Computed values

With rev-vdW-DF2+U+SOC, we obtain for PrNiZn (P-62m) a density of states within about 0.4 eV of the Fermi level of 0.687 states/eV per atom, a largest spin moment on one atom of 1.870 μB and a largest orbital moment on one atom, in size of 0.492 μB.
Calculations on a (010) slab of Pt5AgZn6 (Cmmm, no. 65) (12.0 Å film) with r²SCAN+SOC yield a calculated band gap of 0.00 eV.
Calculations on Sc4SiSe3 (I4/mmm) with r2SCAN yield a volume of 20.4 Å³/atom.
Calculations on a (110) film of ZrAuGa (about 13 Å thick, with Tl for the outermost Ga) with PBEsol yield a density of states within about 0.2 eV of the Fermi level of 0.658 states/eV per atom.
With r2SCAN, we obtain for a (11-20) slab of ScCuSe2 (P3m1, no. 156) (7.8 Å film) a surface energy of 0.56 J/m2.
With LDA, we obtain for phosphorus incorporated on the carbon sublattice in SnSi3CGe3 (Pmm2, no. 25) (1 in 4) a density of states within about 0.4 eV of the Fermi level of 0.139 states/eV per atom.
With rVV10, we obtain for a sheet of AgHS (Aem2, no. 39) (2 layers) a mean electron effective mass of 0.62 m_e.
With r²SCAN+D3(BJ), we obtain for ordered In0.625Ga0.375Se (Pm, no. 6) a lattice constant a of 6.787 Å, a lattice constant b of 3.913 Å, a lattice constant c of 16.63 Å and a β of the conventional cell of 90.05 °.
Calculations on FeCo3 (Pm-3m, no. 221) with PBEsol yield a net magnetic moment of 1.83 μB/atom.
With PBEsol, we obtain for a (101) slab of CsHS (I4/m, no. 87) (12.0 Å film) a surface energy of 0.17 J/m2.
Calculations on Ga2NP (R3m) with HSE06 yield a calculated gap between filled and empty levels of 0.000 eV.
With PBEsol, we obtain for a neutral Sb vacancy in Nb5Ga2Sb (I4/mcm) (32-atom cell) a density of states within about 0.4 eV of the Fermi level of 0.605 states/eV per atom.
With SevenNet-l3i5 (machine-learned potential), we obtain for ordered Sn0.5GeSi0.5Pb (Cm, no. 8) (remark: doubtful: it relaxed to a cell whose proportions differ from the given one's by over 8%) a bulk modulus of 48 GPa.
Calculations on Sr4Ca6PdIr3 (P1, no. 1) with LDA (remark: doubtful: it includes the strain energy of another functional's geometry) yield an energy of mixing from Sr2Ca3Ir2 and Sr2Ca3Pd2 in the C2/m structure of -8.669 meV/atom.
Calculations on a (010) slab of CsTlTeSe2 (C2/m, no. 12) (5.4 Å film) with r2SCAN yield a surface energy of 0.13 J/m2.
Calculations on gold incorporated on the cadmium sublattice in perovskite CdSnO3 (1 in 8) with r2SCAN yield a lattice constant a of 5.600 Å, a lattice constant b of 7.879 Å, a lattice constant c of 5.516 Å, a mean distance from the doped site to its 8 nearest neighbours of 2.615 Å and a change in volume per atom of 0.406 %.